Calculated properties

compound; symmetry; case; functional; remark; magnetization M [μ_B/atom]
CrHgO2; R-3m; spins parallel; mBEEF; -; 0.6
tetragonal TiMoHfO9; P4mm; lattice parameters set to TiMoIrO9 values; r2SCAN+rVV10; -; 0.3
tetragonal CeSF; P4/nmm; -; LDA (VWN); -; 0.3
orthorhombic Co2Pd6Ni; Fmmm; -0.75% (001) biaxial strain; DFT (r2SCAN); -; 0.8
tetragonal Mn6GaGe; P4/mmm; -1% (100) biaxial strain; hybrid DFT (HSE06); -; 1.0
tetragonal ordered Hf0.5Ti0.5Zr2In2; P4/m; -; DFT (r2SCAN); doubtful; 0.4
rhombohedral CaReF6; R-3; under uniaxial strain of -2.4% in the [0001] direction, other dimensions fixed; B1WC; -; 0.4
triclinic C10H22MnN4O16P4; P-1; at 2.5 gigapascals; SOGGA; -; 0.1